First-principles data

r2SCAN shifted to the HSE06 gap run on SrTaO2N in Ama2 finished: refractive index at long wavelengths = 2.44, electronic permittivity = 5.95, refractive index at 589 nm = 2.66, birefringence at long wavelengths = 0.327, birefringence at 589 nm = 0.568, onset of direct absorption at 1 per μm = 2.31 eV
r2SCAN+U shifted to the HSE06 gap run on Na5Mo2F13 in C2/m finished: refractive index at long wavelengths = 1.52, electronic permittivity = 2.30, refractive index at 589 nm = 1.53, birefringence at long wavelengths = 0.009, birefringence at 589 nm = 0.012, Abbe number = 49
r2SCAN shifted to the HSE06 gap run on monoclinic K₂EuSi₄O₁₀F in P2₁/m, No. 11 finished: refractive index at long wavelengths = 1.50, electronic permittivity = 2.24, refractive index at 589 nm = 1.51, birefringence at long wavelengths = 0.033, birefringence at 589 nm = 0.035, Abbe number = 82
r2SCAN shifted to the HSE06 gap run on orthorhombic CaAl₂S₄ (calcium thioaluminate) in Fddd, No. 70 finished: refractive index at long wavelengths = 2.14, electronic permittivity = 4.56, refractive index at 589 nm = 2.20, birefringence at long wavelengths = 0.066, birefringence at 589 nm = 0.074, Abbe number = 26